Computed values

Crystal & Symmetry & Theory & Band gap pressure coefficient [meV/GPa] & Calculated volume deformation potential of the band gap a_V [eV] & Calculated derivative of the smallest direct gap with respect to ln V [eV] & B [GPa] \\
\hline
AgCuP2S6 & C2/c & r²SCAN & -0.7 & 0.02 & 0.28 & 32.4 \\
RbAuBr2Cl & C2/m & r2SCAN+rVV10 & -219 & 4.31 & 4.20 & 19.7 \\